DFT results

* a-InGaZnO4, O atom (bonded to 1 In and 2 Ga; 3.55 Å from the defect) at interstitial H (charge -1; as H on metal; nearest metals Zn at 1.6 Å, Zn at 1.7 Å, Ga at 2.5 Å, Ga at 2.8 Å and In at 3.5 Å): r2SCAN meta-GGA (remark: such values missed their lab check; a learned potential made the glass; usually not the lowest form at this charge; includes a lasting rearrangement of the glass) quadrupole coupling C_Q of ¹⁷O 5.41 MHz, field-gradient asymmetry η 0.27